Computed values

A surface Al atom (bonded to 6 Ni and 4 Al, and to Cl of the adsorbate; 0.1 Å above the adsorbate-free surface's top heavy atom; one of 3 alike) beside reacted GeCl4 (split into Cl3Ge (on Al and Ni) and Cl (on Al and Ni)) on pristine NiAl (110) facet (surface coverage 1.08 nm⁻²) was studied in r²SCAN+rVV10 (remark: other products may be lower), where its smallest bonded Al–Ni distance equals 2.45 Å, its largest bonded Al–Ni distance equals 2.57 Å, its shortest Al–Al bond length equals 2.81 Å, its longest Al–Al bond length equals 2.99 Å and its r(Al_surf–Cl_ads) equals 2.58 Å.